According to DD-PBE0, an O vacancy with two H inside, in non-crystalline InGaZnO4 (remark: a learned potential made the glass; not checked against measurements) has a site-to-site variation (standard deviation) of the reaction energy per H, vacancy (q = 0) filled from H2 gas to give the filled vacancy (q = 0), Fermi level at CBM of 0.18 eV and a site-to-site variation (standard deviation) of the reaction energy per H, vacancy (q = +2) filled from H2 gas to give the filled vacancy (q = 0), Fermi level at CBM of 0.23 eV.